DFT results

Within optB88-vdW+U, Ni2GeO4 (space group Fd-3m) (at 16 GPa) is found to have a largest on-site spin moment of 1.744 Bohr magnetons. Experiment gives Ni2GeO4 (cubic, Fd-3m) at ambient pressure an ordered moment of 2.2 μB (for Ni, 4.2 K).